{"compound": "cubic AlAs(110) on trigonal HfS₂(0001)", "method": "r2SCAN+rVV10", "interface separation energy [J/m^2]": 0.21, "smallest cross-interface atomic separation [angstrom]": 3.34, "interface dipole potential step ΔV [eV]": -0.13}